Computed values

crystal, symmetry, functional, states at the Fermi level [per eV per atom]
VRu2Pd, P4/mmm, r2SCAN, 0.83
BaAg4Si2, #65, r2SCAN, 0.40
MnAu2, #63, r2SCAN, 0.30
Ti4GaP, P4/mcc, r2SCAN, 0.47
Am2O2I, C2/m, r2SCAN, 0.41
W2RuB2, #128, r2SCAN, 0.27
Y2RuB10, Pbam, r2SCAN, 0.094
Ni3Sn-type UPt3, -, r2SCAN, 1.11